Simulation summary

Task: estimate the GGA-PBEsol result for RhLiRb2H6(11-20) (space group P-3m1, trigonal) (11.8-Å-thick slab).
Answer: calculated E_g 2.7 eV

Task: estimate the MS1 result for GdBaO2(11-20) (space group R-3m, rhombohedral) (3.5-Å-thick slab) (remark: doubtful: it includes the strain energy of another functional's geometry).
Answer: specific surface energy 0.4 J/m²

Task: estimate the r2SCAN+rVV10 result for La substituting for Hf in HfSi2C3 (space group Imm2) (1 in 9).
Answer: substitution energy E_sub 2.7 eV

Task: estimate the HISS result for a neutral I vacancy in HfTiI6 (space group P-31m) (24-atom cell) (remark: doubtful: the cells may differ in a second way, such as a distortion that only some of them made, so their differences needn't come from the stated change).
Answer: total spin moment per cell 5 μ_B and maximum site-projected spin moment 1.635 μ_B

Task: estimate the HISS result for Li9Cs6S2Br13 (space group Cm, monoclinic) (dopants close together) (remark: doubtful: it includes the strain energy of another functional's geometry).
Answer: pair interaction energy (negative = attractive) -2.165 eV

Q: What does rVV10 give for the point defect Se_Mo[0] in MoTiSe4 (space group Cm, monoclinic) (supercell size: 36 atoms, reference: pure elements)?
A: The defect formation enthalpy ΔH_f is 2.5 eV.

Task: estimate the MS-B86bl result for the point defect P_Te in Zn2CdS2Te (space group Imm2, orthorhombic) (substituted fraction x = 1/5) (remark: doubtful: it includes the strain energy of another functional's geometry).
Answer: substitution energy E_sub 1.0 eV

Q: What does GAM give for a neutral Co-on-Mg antisite in MgTi2Ir2Co2Al (space group P-4m2) (32-atom cell)?
A: The mean density of states in a window of roughly ±0.4 eV centred on E_F is 0.541 states/eV per atom, the spin polarization near E_F is 14.82 %, the total spin moment per cell is 7.913 μ_B and the maximum site-projected spin moment is 2.000 μ_B.

Q: What does SG4 give for the point defect Hf_Ga in Ga2Te5 (space group I4/m, tetragonal) (substituted fraction x = 1/8) (remark: doubtful: it includes the strain energy of another functional's geometry)?
A: The substitution energy E_sub is 0.3 eV.

Task: estimate the HSE result for B11 TiAg (space group P4/nmm).
Answer: mean density of states in a window of roughly ±0.4 eV centred on E_F 0.307 states/eV per atom

Task: estimate the GGA-PBEsol result for CuPd2Pt3(10-10) (space group P-3m1, trigonal) (7.1-Å-thick slab).
Answer: specific surface energy 2.1 J/m²

Task: estimate the SOGGA result for the (100) surface of Li2SrGeS4 (space group I-42m) (13.0 Å film).
Answer: CBM depth below vacuum 4.1 eV

Q: What does r²SCAN give for LaCa5N4(010) (space group C2/m, monoclinic) (3.6-Å-thick slab)?
A: The mean density of states in a window of roughly ±0.2 eV centred on E_F is 0.239 states/eV per atom.

Task: estimate the HSE result for ZnAgRbS2 (space group Cmme, orthorhombic).
Answer: lattice constant a 5.996 Å, cell parameter along the b axis 13.61 Å, length of lattice vector c 6.399 Å, D_calc 4.106 g/cm^3, average nearest-neighbour interatomic distance 2.590 Å and mean nearest-neighbour (NN) distance of silver for a coordination number of 2 2.378 Å

Task: estimate the HISS result for the (010) surface of AgBi2Se3Cl (space group P21/m) (6.1 Å film) (remark: doubtful: it includes the strain energy of another functional's geometry).
Answer: specific surface energy 0.4 J/m²

Q: What does r²SCAN give for the point defect Pb_Ga in GaIn3N4 (space group P-4m2, tetragonal) (substituted fraction x = 1/8) (remark: doubtful)?
A: The substitution energy E_sub is 2.7 eV.

Task: estimate the AM05 result for the point defect S_Te[0] in a sheet of Bi2STeI2 (supercell size: 36 atoms).
Answer: calculated largest spacing between adjacent energy levels near the Fermi level 1.477 eV and calculated energy gap between occupied and unoccupied states 1.477 eV

Task: estimate the rVV10 result for HfS2 (space group R-3m, rhombohedral).
Answer: average volume per atom 23 Å^3/atom

Q: What does HSE give for the point defect Va_Mn[0] in Ga2MnO4 (space group I-4, tetragonal) (supercell size: 35 atoms)?
A: The calculated energy gap between occupied and unoccupied states is 1.806 eV, the total spin moment per cell is 18 μ_B and the maximum site-projected spin moment is 4.535 μ_B.

Q: What does AM05 give for the point defect P_i[0] in Al3Ga4P3As4 (space group R3m, rhombohedral) (supercell size: 42 atoms) (remark: doubtful)?
A: The calculated largest spacing between adjacent energy levels near the Fermi level is 0.264 eV.

Task: estimate the CAM-B3LYP result for CuFrCl3 (space group C2/c, monoclinic) (remark: doubtful).
Answer: calculated largest spacing between adjacent energy levels near the Fermi level 5.733 eV

Q: What does r2SCAN+SOC give for the point defect Va_Sr[0] (16-fold site) in Al6Sr5 (space group P-6m2, hexagonal) (supercell size: 33 atoms)?
A: The mean density of states in a window of roughly ±0.4 eV centred on E_F is 0.610 states/eV per atom.

Task: estimate the r2SCAN+SOC result for the point defect Va_Y[0] in Al4FeY2Ge2 (space group I4/mmm, tetragonal) (supercell size: 36 atoms).
Answer: mean density of states in a window of roughly ±0.4 eV centred on E_F 0.417 states/eV per atom

Task: estimate the GGA-PBEsol result for Pd2Pt4Nb (space group C2/m, monoclinic).
Answer: lowest zone-center optical phonon frequency (negative if imaginary) 97.88 cm-1